Computed values

- CS₂ (P6₃/mmc), at 1.5 GPa: HSE06+D3(BJ) (remark: doubtful: it includes the strain energy of another functional's geometry) H − H(P42/mnm) 1428 meV/atom